DFT results

- fluorinated α-Al2O3(1-102), with 8.2 terminal F and 8.2 bridging F per nm², etch step *AlF3 + HCl(g) → *AlF3-Cl + H (on 1 O) (HCl splitting its H-Cl bond), cell area 1.22 nm²: r2SCAN+rVV10 (remark: the saddle covers only a later part of the step; the surface is metastable, as it has a lower form) change in the slab's outward dipole per simulation cell on going from the unreacted surface to the saddle point 0.71 e Å
- beta-Si3N4, arsenic substituting for silicon, μ_tot(q = 0) = 1 μB, μ_tot(q = -1) = 0 μB, q = 0 in a metastable atomic configuration: DD-r2SCAN + one-dimensional multiphonon theory with HSE06 coupling (remark: it has rearranged away from the named sites; one charge is never the lowest (negative U); from an extrapolated curve; other routes probably dominate; near or past the s-wave limit, so it only shows fast capture; such values missed their lab check badly, and real capture can be far faster) hole capture cross section by direct multiphonon emission at room temperature for the defect in charge state -1 5.4e-17 cm²
- wurtzite AlN in P63mc, arsenic substituting for nitrogen, chemical potentials referenced to the elemental phases: DFT-HSE06 (remark: an unsure finite-size correction; not checked against measurements) formation energy in the +6 charge state with the Fermi level at the valence band maximum 2.37 eV
- MoH(O)F3···SiF(NH2)3 product complex formed from MoOF4 and SiH(NH2)3 in the gas phase, singlet; second reactant: a molecular model of a hydride on nitride; surface modeled: silicon nitride: ωB97M-V//ωB97X-D3(BJ) (remark: not checked against measurements) enthalpy minus the summed enthalpies of the isolated reactants, all at 298 K -131.2 kJ/mol
- Co(0001) surface, no adsorbates or surface termination groups, reaction MoO2Cl2 → MoOCl2* + O* (dissociative adsorption), 0.84 nm² supercell: rev-vdW-DF2//r2SCAN+rVV10 (remark: r2SCAN+rVV10 missed its lab check on barriers; other bonds change too) forward barrier from an intermediate state 0.74 eV, ΔE‡ measured from the infinitely separated reactants -1.60 eV, ΔE‡_rev (referenced to an intermediate) 0.26 eV
- single gas-phase pair of neutral Br and I atoms, lowest state found, referenced to the free atoms: scalar-relativistic r2SCAN (remark: not checked against measurements) interaction potential at an internuclear distance of 2.2 Å -1.453 eV, interaction potential at an internuclear distance of 2.4 Å -2.172 eV
- TaCp2 adsorbed on Si-terminated TaSi2(10-12): RPBE//rev-vdW-DF2 (remark: the same calculation in rev-vdW-DF2 missed its lab check) formation energy with Ta(s), CH4(g) and H2(g) as reference states 12.64 eV
- non-crystalline Ga-Zn oxide of metal composition Ga:Zn = 1:5, O atom (bonded to 4 Zn; 3.22 Å from the defect) at an O vacancy holding one H (charge +1; as H on metal; the missing O was bonded to 1 Ga and 2 Zn; nearest metals Ga at 1.9 Å, Zn at 2.0 Å, Zn at 2.6 Å, Zn at 2.8 Å and Zn at 2.9 Å): LAK on r2SCAN geometries (remark: such values missed their lab check; a learned potential made the glass; includes a lasting rearrangement of the glass; the sign means little, as η is near 1) ¹⁷O quadrupole coupling constant (C_Q) -2.35 MHz
- amorphous oxide with a metal composition of In:Ga:Zn = 1:3:2, Zn atom (bonded to 4 O; 2.82 Å from the defect) at interstitial H (charge -1; as H on metal; nearest metals In at 1.8 Å, Ga at 2.7 Å, Ga at 2.7 Å, Zn at 2.8 Å and Zn at 2.9 Å): LAK on r2SCAN geometries (remark: such values missed their lab check; a learned potential made the glass; usually not the lowest form at this charge) ⁶⁷Zn quadrupolar coupling constant C_Q 21.5 MHz
- the reaction CH2C(C)O* → CHC(C)O* + H* on Rh(211): rev-vdW-DF2 length of the breaking C-H bond in the transition state 1.59 Å, magnitude of the TS imaginary frequency with the slab atoms held fixed 812 1/cm, net charge on the adsorbate at the saddle point (Bader partitioning) -0.59 e, ΔE_ZPE‡ for the forward reaction -0.15 eV
- clean Si(001)-2×1, with one As atom just under the site, reaction AsH3(g) → AsH2* + H* (dissociative adsorption) at the two atoms of one dimer (bare Si and bare Si), 2.36 nm² cell: RPBE//r2SCAN+rVV10 (remark: r2SCAN+rVV10 missed its lab check on barriers) ΔE‡ measured from the infinitely separated reactants 0.21 eV
- the gas-phase dissociative electron attachment e⁻ + SiH3(SiMe3) → SiH3⁻ + SiMe3: B2GP-PLYP-D3(BJ)//ωB97X-D3(BJ) (remark: not checked against measurements) Eth (thermochemical, 0 K) 2.06 eV
- Si(100)-(2×1) with two H atoms per dimer, one at each end, Cl atom (bonded to Al; one of 3 alike) of intact adsorbed AlCl3, at a coverage of 0.85/nm²: r2SCAN+rVV10 Cl-Al bond distance 2.10 Å, vertical distance above the highest heavy atom of the adsorbate-free surface 2.1 Å
- aqueous-phase H3O⁺-promoted hydrolysis of the Si–O linkage in Si(OH)F2-OH, 3 extra explicit H2O, [etchant] = 1 M, associative pathway: ωB97M-V/C-PCM//B3LYP-D4 (remark: this method missed its lab check; the change with temperature is unreliable; probably too high, as the hydronium must stay beside the bond) log10(k_Eyring/s⁻¹) per bond at 80 °C with 1 mol/L etchant 1.7, log10(k_Eyring/s⁻¹) per bond at 160 °C with 1 mol/L etchant 2.0
- the gas-phase dissociation CH2F → CHF + H: r2SCAN-D4//ωB97X-D3(BJ) (remark: not checked against measurements) bond cleavage energy at 0 K 4.24 eV
- non-crystalline In-Ga oxide of metal composition In:Ga = 1:1, Ga atom (bonded to 4 O; 3.98 Å from the defect) at interstitial H (charge -1; as H on metal; nearest metals Ga at 1.6 Å, In at 1.9 Å, Ga at 2.7 Å, In at 2.9 Å and Ga at 3.0 Å): HSE06 on r2SCAN geometries (remark: such values missed their lab check; a learned potential made the glass; usually not the lowest form at this charge) ⁷¹Ga C_Q 14.7 MHz